Calculated properties

compound & space group & system & functional & remark & result \\
\hline
TiSi (titanium monosilicide) & Pnma, no. 62 & bound C–vacancy pair, with the vacancy on the Ti site,, C with 2 Si and 3 Ti neighbors & DFT-r2SCAN & rough, from a coarse k-mesh & relaxation volume 2.8 Å³ \\
Ca and Sn co-doped wurtzite AlN (8.33% and 8.33% of cation sites, respectively) & - & zero pressure, one Al$_{40}$Ca$_4$Sn$_4$N$_{48}$ SQS & DFT-PBEsol & - & longitudinal sound speed along c at open circuit 9.31 km/s \\
hydrogen-terminated silicon (110) with one Si-H bond per top-layer atom & - & etch step (*Si)SiF3 + HF(g) + HF(g) → *SiH + HF(g) + SiF4(g) (HF breaking the last Si-Si back bond, with a second HF as the proton's relay; once the site has reacted with 2 HF), supercell cross-section 1.25 nm² & HSE06-D3(BJ)//r2SCAN+rVV10 with a ωB97M-V cluster correction & r2SCAN+rVV10 missed its lab check on barriers; may include the relief of strain in an etched pit & reverse barrier (from an intermediate) 4.56 eV \\
reactant complex of the gas-phase abstraction Ni(dmap)2 + H → Ni(CH3N(CH3)CHCH(CH3)O)(dmap) + H2 & - & doublet; dmap: 1-dimethylamino-2-propoxide & ωB97X-D3(BJ) & - & entropy at 298 K and 1 bar relative to the separated reactants -88.0 J/(mol K); Ni-H distance (additional bond between the two reactants) 1.44 Å; Ni-H Mayer bond order (additional bond between the two reactants) 0.92; total Hirshfeld charge on the first reactant's atoms 0.03 e; net spin population on the first reactant's atoms 0.98 \\
isolated system of one neutral strontium atom and one neutral technetium atom & - & lowest-energy electronic solution found, vs. two non-interacting atoms & scalar-relativistic PBE0 & not checked against measurements & interaction energy (1.3 Å apart) 48.11 eV; interaction energy (1.4 Å apart) 29.93 eV; interaction energy (1.5 Å apart) 18.28 eV; interaction energy (1.6 Å apart) 10.87 eV; interaction energy (1.8 Å apart) 3.577 eV; interaction energy (2 Å apart) 0.779 eV \\
a Ga dangling bond (backed by two As and one O) near the interface of Al2O3 on cation-terminated In0.5Ga0.5As(001) & - & 0.4 Å into the In0.5Ga0.5As from interface 1, the upper cation-terminated (001) face of In0.5Ga0.5As against Al2O3, Fermi level at the VBM of In0.5Ga0.5As, against H2 molecules & DFT-HSE06 & one site in one model; not checked against measurements & formation energy from the H-passivated site (charge +1) -0.05 eV; formation energy from the H-passivated site (charge 0) 0.80 eV; formation energy from the H-passivated site (charge -1) 1.74 eV \\
bare Ru(0001) surface & - & band of the wag of CH2 bonded to C and three Ru (mixed with the twist of CH2 bonded to C and three Ru; antisymmetric deformation of CH3 bonded to C; one mode per cell) at the reacting site before the step Et* + H* → C2H6 (earlier: C2H6 dissociates at a bond to H), supercell cross-section 1.0 nm² & rev-vdW-DF2 & not checked against measurements & infrared intensity (per cell, field normal to the surface) 1.3 km/mol \\
isolated system of one neutral hydrogen atom and one neutral yttrium atom & - & lowest-energy electronic solution found, vs. two non-interacting atoms & scalar-relativistic PBE0 & not checked against measurements & interaction energy (0.25 Å apart) 516.2 eV; interaction energy (0.3 Å apart) 355.7 eV; interaction energy (0.35 Å apart) 257.8 eV; interaction energy (0.4 Å apart) 192.1 eV; interaction energy (0.45 Å apart) 145.2 eV; interaction energy (0.5 Å apart) 110.5 eV \\
In$_2$O$_3$ in the amorphous state & - & O atom (bonded to 3 In at 2.02 to 2.16 Å), defect-free, melt-quenched sample 1 & r2SCAN with semicore states & such values missed their lab check; a learned potential made the glass & quadrupole coupling C_Q of ¹⁷O 4.57 MHz \\
unsupported 2-cation-layer Hf$_{0.5}$Zr$_{0.5}$O$_2$ (100) slab cleaved from the centrosymmetric orthorhombic Pbcn phase & - & hkl relative to a 4.9 Å × 5.7 Å × 5.2 Å cell, alternating Hf and Zr cation planes, unpassivated & HSE06 on r2SCAN+rVV10 geometries & not checked against measurements; the film left that phase as it relaxed, and what it became depends on the search & excess energy per surface area (mean of both faces, relative to the crystal) 1.176 J/m²; energy relative to the bulk monoclinic (P21/c) phase 1172.3 meV per cation; magnitude of the difference between its faces' vacuum levels 0.00 eV \\
Si$_{0.5}$Ge$_{0.5}$(100)-(2×1) with its dimer atoms each bearing one H & - & etch step (*Ge)(*GeH)(*Si)SiH + H2O(g) → (*Ge)(*GeH)(*Si)Si(OH) + H2(g) (H2O replacing H), Si site, starting bonds (Å): H 1.49, Si 2.36, Ge 2.40, Ge 2.45, cell 1.22 nm² & HSE06-D3(BJ)//r2SCAN+rVV10 & not checked against measurements; one random arrangement of the alloy & adsorption energy before reaction (negative if bound) -0.23 eV; reaction energy (from the separated reactants to the separated products) -0.48 eV; reaction energy (from the separated reactants to the adsorbed products, before desorption) -0.58 eV; desorption energy of the gaseous product 0.10 eV \\
La$_3$Sn$_4$ & Cmcm, no. 63 & relaxed using the r2SCAN functional, a the shortest axis and c the longest & r2SCAN + spin-orbit coupling + Boltzmann transport with a constant relaxation time & the same calculation in r2SCAN missed its lab check on Hall coefficients for a constant mean free path & ordinary weak-field Hall coefficient at 295 K (negative if electron-like) (field along a) 13.4 ×10⁻¹⁰ m³/C; ordinary weak-field Hall coefficient at 295 K (negative if electron-like) (field along b) 17.5 ×10⁻¹⁰ m³/C; ordinary weak-field Hall coefficient at 295 K (negative if electron-like) (field along c) 18.3 ×10⁻¹⁰ m³/C; ordinary weak-field Hall coefficient at 295 K (negative if electron-like) (averaged over directions) 16.4 ×10⁻¹⁰ m³/C \\
H at an interstitial site in a-Ga$_2$O$_3$ & - & +1 charge state, OH with O bonded to Ga×2 (1.89/2.02 Å), d(H···O) = 1.7 Å to the next O & DFT-r2SCAN & a learned potential made the glass; this method's wavenumbers just missed their lab check & harmonic O-H stretch wavenumber 3335 cm-1; O-H bond length 0.984 Å; Bader charge of H 0.61 e \\
tetragonal (P42/nmc) Hf$_{0.5}$Zr$_{0.5}$O$_2$ doped with 12.5 at.% Ce (cation basis) & - & zero pressure, one Hf$_{14}$Zr$_{14}$Ce$_4$O$_{64}$ SQS & r2SCAN+rVV10 & - & effective coordination number of O 3.4; mean bond length of O 2.169 Å \\
amorphous 1:3:6 indium-gallium-zinc oxide & - & O atom (bonded to 2 Ga and 1 Zn; 3.89 Å from the defect) at interstitial H (charge -1; as H on metal; nearest metals Zn at 1.7 Å, In at 1.8 Å, In at 2.7 Å, Zn at 3.3 Å and In at 3.4 Å) & HSE06 on r2SCAN geometries & such values missed their lab check; a learned potential made the glass; usually not the lowest form at this charge & quadrupole coupling C_Q of ¹⁷O 5.40 MHz \\
low-density a-InGaZnO$_4$ model with ρ = 5.53 g·cm⁻³ & - & Ga atom (bonded to 4 O; 2.57 Å from the defect) at an O vacancy holding one H (charge -1; as H on metal; the missing O was bonded to 1 In and 2 Ga; nearest metals Ga at 1.6 Å, In at 2.3 Å, Ga at 2.6 Å, Zn at 3.5 Å and Ga at 3.5 Å) & DFT-r2SCAN & not checked against measurements; a learned potential made the glass; metals trap two of the electrons, and in HSE06 such forms are almost never as stable as charge +1; includes a lasting rearrangement of the glass; without the cell's charged background, about 0.2 eV higher per unit of positive charge; with the core hole its sign may differ & initial-state Ga 1s binding-energy shift (relative to its element's mean in the defect-free film) 0.03 eV; initial-state Ga 1s binding-energy shift (relative to the same atom without the defect) 0.10 eV \\
pristine Co(0001) & - & surface Co atom (bonded to 2 H and 9 Co; 0.1 Å above the adsorbate-free surface's top heavy atom; one of 2 alike) beside reacted H2 (split into 2 × H (on Co)), areal coverage of 1.19 per square nanometer & r2SCAN ΔSCF on r2SCAN+rVV10 geometries & its calibration, in a metal, may not carry over; other products may be lower; about the mean of a spin-split line & core-level Co 2p3/2 binding energy (from the Fermi level, calibrated to one measured line) 778.32 eV \\
H$_2$O on hydroxylated monoclinic HfO$_2$($\bar{1}$11) with 2.3 terminal and 2.3 bridging OH per nm² & - & associative (non-dissociative) adsorption at 0.76 nm⁻² & RPBE-D3//r2SCAN+rVV10 & not checked against measurements & adsorption energy (negative if bound) -1.11 eV \\
Cu (copper) & - & V$_\text{Cu}$, in the lowest-energy configuration along its migration path & DFT-PBEsol & this method missed its lab check & isotropic principal value of the elastic dipole (positive if it expands the crystal) -4.1 eV \\
SiClN(CH$_3$)$_2$ adspecies on the Si termination of C54 TiSi$_2$(111) & - & - & rev-vdW-DF2 & - & shortest bond from adsorbate N to surface Si 2.06 Å; shortest bond from adsorbate Si to surface Ti 2.42 Å; shortest bond from adsorbate Si to surface Si 2.50 Å; longest C-N bond length within the adsorbate 1.49 Å; N-Si bond length within the adsorbate 1.86 Å; Si-Cl bond length within the adsorbate 2.10 Å \\
substitutional Cl on one S site with an adjacent S vacancy on the opposite side of free-standing monolayer 2H-MoS$_2$ & - & - & rev-vdW-DF2 & - & most stable charge with Fermi level in mid gap 0.00 e \\
t-ZrO$_2$ (101) slab in vacuum (P42/nmc, 3 cation layers) & - & indexing cell: 3.6 × 3.6 × 5.2 Å, surface substitution: O → 2 F, count on each face: 4 per 45 Å² cell & one-shot HSE06 on r2SCAN+rVV10 orbitals and geometries & this method missed its lab check; it may have no barrier to the lower form; only metastable; the k-mesh can miss a band edge & ionisation energy (from the bulk band edge, mean of both faces) 11.00 eV \\
gas-phase reaction MgCl(NEtMe) → MgCl + NEtMe & - & - & ωB97M-V//PBE0-D3(BJ) & not checked against measurements & bond dissociation enthalpy at 298 K 291.1 kJ/mol; Gibbs energy of reaction at 298 K and 1 bar 242 kJ/mol; Gibbs energy of reaction at 500 K and 1 bar 209 kJ/mol; Gibbs energy of reaction at 700 K and 1 bar 175 kJ/mol \\
yttrium-doped tetragonal ZrO$_2$ (space group P42/nmc) with Y on 6.25% of its cation sites and compensating vacancies on 1.56% of its O sites & - & Zr$_{30}$Y$_2$O$_{63}$ SQS supercell, one configuration, matched to the polar phase's (001) plane at +2% biaxial strain, own lowest-energy orientation & DFT-r2SCAN & the same calculation in r2SCAN+rVV10 missed its lab check; the tetragonal cell is distorted, and is tetragonal only on average & energy relative to the polar Pca21 film 1.4 meV per formula unit \\